{"formula": "interstitial H near the interface of SiO2 on relaxed Si0.25Ge0.75(001)", "case": "z = 2.8 Å into a-SiO2 (z = 0 at interface 2), nearest bonded atoms 1 Ge at q = +1 and 1 H at q = -1", "xc": "HSE06", "remark": "one site in one model; the defect moves or rebonds away from this site; its depth differs with its charge; this method missed its lab check", "defect transition level (+1/0) above EV of Si0.25Ge0.75 [eV]": 0.13, "conduction band minimum of Si0.25Ge0.75 minus the (+1/0) charge transition level [eV]": 0.70, "+1/0 trap level above the valence band edge of amorphous SiO2 [eV]": 4.52, "Ec − E(+1/0), amorphous SiO2 [eV]": 2.96}